the study of adsorption in HSE06+D4 (starting from r2SCAN+rVV10's structures) gives the (121) surface of Na2ZrSnS4 [P2/c] (slab: large) an E<sub>ads</sub> of CO (HSE06+D4) of -0.61 eV.

r2SCAN+rVV10 gives BaNiGeO [No. 129] a modulus of elasticity in shear of 41 GPa and a modulus of elasticity of 108 GPa.

DFT (r2SCAN) predicts that Mn<sub>7</sub>Ni<sub>8</sub>Al<sub>5</sub> [No. 139] has a bulk modulus of 101 GPa.

DFT (r2SCAN) gives CaYCo<sub>2</sub>Al<sub>4</sub> [No. 11] an average volume per atom of 18.0 Å3/atom.

r2SCAN+rVV10 predicts that Cs<sub>3</sub>TlCl<sub>4</sub> [No. 123] has a net magnetic moment μ of 0.00 Bohr magnetons per atom.

r2SCAN+U gives KCu<sub>3</sub>Co<sub>4</sub>Mn<sub>2</sub>O<sub>12</sub> [No. 150] (remark: the magnetic order is undecided) a site magnetic moment (max.) of 2.63 μB, a saturation magnetization of 0.28 T and an energy gain of the FM state over the most stable alternative spin configuration of 0.0 meV per magnetic atom.

DFT (r2SCAN) predicts that Mn<sub>2</sub>FeN<sub>3</sub>(21-30) [No. 194] has a specific surface energy of 1.19 J/m².

DFT (r2SCAN) gives Heusler Ni<sub>2</sub>MnSn a modulus of elasticity in shear of 46 GPa and a modulus of elasticity of 126 GPa.

r2SCANh gives Pt<sub>35</sub>SnS<sub>36</sub> [No. 47] an average volume per atom of 18.7 Å3/atom.

DFT (r2SCAN) gives Gd<sub>7</sub>AlNbV<sub>7</sub>O<sub>32</sub>(20-1) [No. 8] (remark: may be polar) a specific surface energy of 0.76 J/m².

r2SCAN+rVV10 predicts that Cs10Mg7Zn3As10 [P-4m2] has a calculated density of 4.62 g/cc, a formation energy with respect to competing phases of 7 meV atom⁻¹ and an atomisation energy per atom of 2.64 eV per atom.

r2SCAN+D4 predicts that TaSe<sub>3</sub> [No. 11] has an exfoliation energy (E<sub>exf</sub>) of 19.4 meV Å⁻².

DFT (r2SCAN) predicts that Sc<sub>3</sub>SiB<sub>5</sub> [No. 74] has an E<sub>f</sub> of -0.78 eV per atom.

hybrid DFT (HSE06) predicts that Rh<sub>5</sub>CuIn<sub>6</sub> [No. 164] has a calculated band gap of 0.00 eV.

hybrid DFT (HSE06) gives Ba3OSe2 [P4/nmm] a calculated band gap of 2.95 eV.

DFT (r2SCAN) predicts that Ti<sub>12</sub>Pt<sub>2</sub>Au<sub>4</sub>C<sub>9</sub> [No. 164] has a calculated density of 9.15 g/cc, a formation energy with respect to competing phases of 31 meV atom⁻¹, an atomisation energy per atom of 6.40 eV per atom and a DOS at the Fermi level of 0.35 per eV per atom.

hybrid DFT (HSE06) gives chalcopyrite TlCuS<sub>2</sub> a calculated band gap of 0.22 eV.

band alignment in G0W0 (on r2SCAN's bands) predicts that GaGeAsO<sub>6</sub>(0001) [No. 149] (atoms: as cut) has a quasiparticle ionisation energy (IE) from G_0W_0 of 8.20 eV and a depth of the G0W0 quasiparticle conduction band edge below the vacuum level of 3.70 eV.

PET-MAD predicts that TbZr<sub>2</sub>Te<sub>4</sub>(001) [No. 12] has a MLIP molecular adsorption energy of NH<sub>3</sub> (MLIP-relaxed structures) of -1.31 eV.

DFT (r2SCAN) predicts that Y<sub>5</sub>TaWO<sub>12</sub> [No. 2] has an average volume per atom of 13.2 Å3/atom.

r2SCAN+rVV10 predicts that K<sub>12</sub>Hg<sub>2</sub>BiTe<sub>5</sub> [No. 166] has a net magnetic moment μ of 0.00 Bohr magnetons per atom.

DFT-PBEsol gives TiVN<sub>2</sub> [No. 166] a bulk modulus of 323 GPa.

DFT (r2SCAN) gives Tm<sub>2</sub>Ru<sub>2</sub>Sn [No. 43] an average volume per atom of 20.4 Å3/atom.

DFT (r2SCAN) gives TiW2Co9 [R-3m] a calculated density of 11.56 g/cc, a formation energy with respect to competing phases of 91 meV atom⁻¹, an atomisation energy per atom of 5.24 eV per atom and a DOS at the Fermi level of 0.41 per eV per atom.